compound  case  method  remark  energy relative to the rock-salt phase [meV per formula unit]
wurtzite MgO with 2 Be for Mg in 16 formula units  1 SQS cell, stress = 0  HSE06 on r2SCAN+rVV10 geometries  not checked against measurements; the wurtzite cell's phonons weren't tested  42.7